{"compound": "gallium phosphide", "space_group": "F-43m", "system": "primary P recoil, individual trajectory, 144-atom cell, T = 0 K, struck atom bound to 4 Ga atoms and given 14.3 eV of kinetic energy, directed about 3° from [111] and 68° from the direction of a bonding partner, Ga atom 4.0 Å forward along the recoil axis at a lateral offset of 2.0 Å", "method": "r²SCAN molecular dynamics", "number of vacant Ga sites left": 0.00, "number of vacant P sites left": 1, "number of atoms left out of place (interstitial, shifted or on another element's site)": 2, "number of atoms that took a like atom's site": 0.00, "final distance of the struck atom from its site [Å]": 6.7}